DFT results

LaF3(0001), ligand transfer F* + HI → I* + HF, which hands I to a top La atom (originally bonded to 9 F), 1.33 nm² cell
functional: r2SCAN+rVV10
remark: other bonds change too; the saddle may be that of another motion
I-La separation at the saddle point (bond formed in the reaction): 3.43 Å
H-F separation at the saddle point (bond formed in the reaction): 1.05 Å
r(H-I) at the TS, bond broken: 1.99 Å
lower-bound estimate of the imaginary harmonic frequency at the transition state: 18 1/cm